HfVTe4 in P-3m1, 1 + 1 superlattice by rVV10 -> density 7.100 g/cm³, mean distance to the nearest neighbour 2.834 Å, lattice constant a 3.888 Å, lattice constant c 13.22 Å, mean distance from Hf to its 6 nearest neighbours 2.899 Å, mean distance from V to its 6 nearest neighbours 2.768 Å
CoRuNiAl in P4/nmm, No. 129, 1/1 SL by PBEsol -> density 8.657 g/cm³, mean distance to the nearest neighbour 2.455 Å, lattice constant a 4.069 Å, lattice constant c 5.692 Å, mean distance from Ru to its 8 nearest neighbours 2.537 Å, mean distance from Co to its 8 nearest neighbours 2.432 Å
CdHgMg4S2Te3Se in Cm, 1 + 1 superlattice by HSE06 -> density 4.437 g/cm³, mean distance to the nearest neighbour 2.590 Å, lattice constant a 22.61 Å, lattice constant b 4.362 Å, lattice constant c 7.532 Å, β of the conventional cell 109.4 °
CrMoAs$_{4}$ in P$\bar{3}$m1, No. 164, 2/2 SL by r2SCAN -> density 6.816 g/cm³, mean distance to the nearest neighbour 2.434 Å, lattice constant a 3.427 Å, lattice constant c 21.45 Å, mean distance from Cr to its 6 nearest neighbours 2.421 Å, mean distance from Mo to its 6 nearest neighbours 2.507 Å
CsAuSeS in Pmc2$_{1}$, No. 26, 2/2 SL by HSE06 -> density 5.772 g/cm³, mean distance to the nearest neighbour 2.717 Å, lattice constant a 3.664 Å, lattice constant b 8.340 Å, lattice constant c 8.302 Å, mean distance from S to its 2 nearest neighbours 2.381 Å
LaYC$_{4}$ in P4/mmm, No. 123, 1/1 SL by PBEsol -> density 5.071 g/cm³, mean distance to the nearest neighbour 1.708 Å, lattice constant a 3.772 Å, lattice constant c 6.349 Å, mean distance from Y to its 10 nearest neighbours 2.700 Å, mean distance from La to its 10 nearest neighbours 2.702 Å
InBiV$_{2}$O$_{8}$ in I$\bar{4}$, No. 82, 1/1 SL by r2SCAN -> density 6.463 g/cm³, mean distance to the nearest neighbour 1.832 Å, lattice constant a 5.021 Å, lattice constant c 11.28 Å, mean distance from Bi to its 8 nearest neighbours 2.418 Å, mean distance from In to its 8 nearest neighbours 2.320 Å
CoNiPt$_{2}$ in Pmmm, No. 47, 2/2 SL by PBEsol -> density 16.37 g/cm³, mean distance to the nearest neighbour 2.611 Å, lattice constant a 2.669 Å, lattice constant b 3.615 Å, lattice constant c 10.68 Å, mean distance from Ni to its 12 nearest neighbours 2.633 Å
Ba$_{2}$Sr$_{2}$AgAuO$_{4}$F$_{2}$ in Cm, No. 8, 2/2 SL by HSE06 -> density 5.628 g/cm³, mean distance to the nearest neighbour 2.294 Å, lattice constant a 17.90 Å, lattice constant b 4.051 Å, lattice constant c 7.033 Å, β of the conventional cell 97.65 °
Pt$_{2}$Co$_{3}$Cu$_{3}$ in R$\bar{3}$m, No. 166, 1/1 SL by PBEsol -> density 13.03 g/cm³, mean distance to the nearest neighbour 2.564 Å, lattice constant a 5.127 Å, lattice constant c 12.72 Å, mean distance from Cu to its 12 nearest neighbours 2.575 Å, mean distance from Co to its 12 nearest neighbours 2.575 Å
Y$_{2}$NiRh in Pmma, No. 51, 1/1 SL by r2SCAN -> density 6.514 g/cm³, mean distance to the nearest neighbour 2.782 Å, lattice constant a 5.509 Å, lattice constant b 4.270 Å, lattice constant c 7.357 Å, mean distance from Ni to its 8 nearest neighbours 2.805 Å
V$_{2}$Cu$_{2}$AlIn in P4mm, No. 99, 1/1 SL by r2SCAN -> density 7.176 g/cm³, mean distance to the nearest neighbour 2.558 Å, lattice constant a 3.123 Å, lattice constant c 8.795 Å, mean distance from Al to its 14 nearest neighbours 2.784 Å, mean distance from In to its 14 nearest neighbours 2.921 Å